WS2 (2H polytype, P63/mmc) containing 7.7×10²⁰ P atoms per cm³ on 2.08% of its S lattice sites, layered bulk crystal, periodic neutral dopants, pristine r2SCAN+rVV10 cell, no SOC; TASK on r2SCAN+rVV10 geometries (remark: the same calculation in HSE06 missed its lab check); theoretical carrier-induced bandgap shift at matched hole density (undoped host, uniform neutralising background) 0.005 eV; m*h,opt of the undoped host at matched carrier density with jellium compensation 0.761 m_0; unscreened plasma energy Ep of the host crystal with the same hole density compensated by jellium instead of dopant ions 1.18 eV